First-principles data

| formula | space group | theory | remark | energy of mixing from NaLaTi2O6 and NaLaZr2O6 in the Cmmm structure [meV/atom] |
|---|---|---|---|---|
| NaLaZrTiO6 | P2/m | PW91 | doubtful: it includes the strain energy of another functional's geometry | 16.72 |